{"formula": "ordered Cd0.5Zn0.5O", "sg": "P3m1", "case": "+1% isotropic strain within the (0001) plane", "xc": "DFT-PBEsol", "lattice constant a [Å]": 3.414, "lattice constant c [Å]": 5.580, "density [g/cm³]": 6.186, "mean distance to the nearest neighbour [Å]": 2.023, "shortest distance from Cd to its first shell of neighbours [Å]": 2.162, "longest distance from Cd to its first shell of neighbours [Å]": 2.204}
{"formula": "GeSi3O8", "sg": "Cmmm", "xc": "DFT-PBEsol", "lattice constant a [Å]": 5.987, "lattice constant b [Å]": 6.033, "lattice constant c [Å]": 5.474, "density [g/cm³]": 4.785, "mean distance to the nearest neighbour [Å]": 1.783, "shortest distance from Ge to its first shell of neighbours [Å]": 1.860}